Simulation summary

We ran rVV10 on C5H5BO4 in P21/c (+2.4% biaxial strain in the (001) plane, other dimensions held) and found that its hole eff. mass (directional harmonic avg.) is 2.555 m₀, its E_strain is 1.275 meV per atom and its average in-plane stress (σ_xx + σ_yy)/2 (tensile > 0) is 0.812 GPa. When C6H6TlIO2 in P-1 (constrained to the C6H6AlIO2 lattice) is calculated with vdW-DF2, the hole eff. mass (directional harmonic avg.) is 2.656 m₀.